Computed values

We ran DD-RSH-CAM on a molybdenum substitutional on cadmium in wurtzite cadmium(II) sulfide in P63mc and found that its nearest-neighbour distance dNN of Mo (neighbour: S), charge +2 is 2.30 Å, its off-center distance of the Mo dopant, charge state +2 is 0.02 Å, its nearest-neighbour distance dNN of Mo (neighbour: S), charge +1 is 2.38 Å, its off-center distance of the Mo dopant, charge state +1 is 0.14 Å, its nearest-neighbour distance dNN of Mo (neighbour: S), charge 0 is 2.44 Å and its off-center distance of the Mo dopant, charge state 0 is 0.03 Å.